Task: estimate the LDA result for the (110) surface of CsUAuSe3 [Cmcm] (12.0 Å film) (remark: doubtful: it includes the strain energy of another functional's geometry).
Answer: specific surface energy 0.60 J/m²

Task: estimate the r2SCAN result for the Fe2PtNi (100) surface [I4/mmm, #139] (5.5 Å slab).
Answer: theoretical band-gap energy 0.00 eV

Q: What does HSE06 give for the GdLuO3 (001) surface [Pnma, #62] (11.2 Å slab)?
A: The E_vac − E_VBM is 5.86 eV.

Task: estimate the r2SCAN result for Sr3Al3SiGeNbO14 [P3, #143].
Answer: E_form -3.16 eV per atom

Q: What does PBEsol give for a (11-20) film of PdAuSnSb (about 8 Å thick)?
A: The density of states within about 0.2 eV of the Fermi energy is 0.453 states/eV per atom.

Task: estimate the HISS result for a neutral carbon vacancy (VC) in HfZr3CN3 [P4mm, #99] (32 atoms/cell).
Answer: density of states within about 0.4 eV of the Fermi energy 0.249 states/eV per atom

Task: estimate the HSE12s result for ScRhSi3 [Cmmm, #65].
Answer: theoretical band-gap energy 0.00 eV

Task: estimate the r2SCAN result for a neutral iridium vacancy (VIr) in IrGe2 [Fm-3m, #225] (24 atoms/cell).
Answer: density of states within about 0.4 eV of the Fermi energy 0.431 states/eV per atom